LAK with a full core hole on r2SCAN geometries predicts that an O atom (neighbours Ga at 1.85 Å (which has 4 O), Ga at 1.85 Å (4 O), Ga at 1.97 Å (5 O); 2.5 Å from the defect) at an O vacancy (charge 0; the missing O was bonded to 3 Ga; nearest metals Ga at 1.5 Å, Ga at 2.0 Å, Ga at 2.1 Å, In at 3.5 Å and Ga at 3.7 Å) in amorphous In-Ga oxide (In:Ga = 1:5) (1 eV broadening, energy scale calibrated to ZnO's measured peak) (remark: such values missed their lab check; a learned potential made the glass) has an O K-edge XANES onset energy at σ = 0.25 Mb of 532.37 eV, a normalized first moment of the O K-edge XAS spectrum over 528–548 eV of 539.01 eV, an energy position of peak 1 of 4 in the O K-edge X-ray absorption near-edge structure of 533.6 eV, an energy of the 2nd of 4 peaks in the O K-edge XANES of 535.2 eV, a position of the 3rd of 4 oxygen K-edge X-ray absorption peaks of 539.5 eV and a 4th peak energy in O K-XANES (of 4 peaks) of 541.2 eV.